DFT results

Calculations on tetragonal CrCoCuO4 (space group P4_122, #91) with r2SCAN+U yield an absolute value of the nuclear quadrupole coupling constant of cobalt of 11.5 MHz, a position of the highest-frequency peak in the cobalt NQR spectrum of 2.44 MHz, a zz component of the Cr electric-field-gradient tensor in its principal axis system of -1.87 ×10²¹ V/m², an asymmetry parameter η of the Cr EFG tensor of 0.94, an absolute value of the nuclear quadrupole coupling constant of chromium of 6.79 MHz and a position of the highest-frequency peak in the chromium NQR spectrum of 3.86 MHz. Calculations on Ta5Al3B (space group P63/mcm) with r2SCAN yield an absolute value of the nuclear quadrupole coupling constant of boron of 0.550 MHz and a position of the highest-frequency peak in the boron NQR spectrum of 0.275 MHz. With r2SCAN, we obtain for monoclinic BiGdSr2O6 (space group P2_1/c, #14) an absolute value of the nuclear quadrupole coupling constant of gadolinium of 97.7 MHz, a position of the highest-frequency peak in the gadolinium NQR spectrum of 52.2 MHz, a zz component of the Bi electric-field-gradient tensor in its principal axis system of 3.66 ×10²¹ V/m², an asymmetry parameter η of the Bi EFG tensor of 0.79, an absolute value of the nuclear quadrupole coupling constant of bismuth of 37.4 MHz and a position of the highest-frequency peak in the bismuth NQR spectrum of 5.90 MHz. With r2SCAN, we obtain for tetragonal Al2ZnTi (space group P4/mmm, #123) an absolute value of the nuclear quadrupole coupling constant of zinc of 12.2 MHz, a position of the highest-frequency peak in the zinc NQR spectrum of 3.65 MHz, a zz component of the Al electric-field-gradient tensor in its principal axis system of 2.31 ×10²¹ V/m², an asymmetry parameter η of the Al EFG tensor of 0.11, an absolute value of the nuclear quadrupole coupling constant of aluminum of 8.20 MHz and a position of the highest-frequency peak in the aluminum NQR spectrum of 2.45 MHz. Calculations on tetragonal Au3MnBa2Sb4 (space group P-4m2, #115) with r2SCAN+rVV10 yield an absolute value of the nuclear quadrupole coupling constant of manganese of 5.45 MHz and a position of the highest-frequency peak in the manganese NQR spectrum of 1.63 MHz. With r2SCAN+rVV10, we obtain for Rb2SrGeCl6 (space group P21/c) an absolute value of the nuclear quadrupole coupling constant of strontium of 4.30 MHz, a position of the highest-frequency peak in the strontium NQR spectrum of 0.703 MHz, a zz component of the Ge electric-field-gradient tensor in its principal axis system of 0.51 ×10²¹ V/m², an asymmetry parameter η of the Ge EFG tensor of 0.37, an absolute value of the nuclear quadrupole coupling constant of germanium of 2.43 MHz and a position of the highest-frequency peak in the germanium NQR spectrum of 0.400 MHz. Calculations on anti-CdCl2-type Cs2O (space group R-3m) with r2SCAN+rVV10 yield an absolute value of the nuclear quadrupole coupling constant of oxygen of 0.157 MHz and a position of the highest-frequency peak in the oxygen NQR spectrum of 0.047 MHz. With r2SCAN, we obtain for SrPt2In (space group R-3m) an absolute value of the nuclear quadrupole coupling constant of indium of 412 MHz and a position of the highest-frequency peak in the indium NQR spectrum of 68.7 MHz.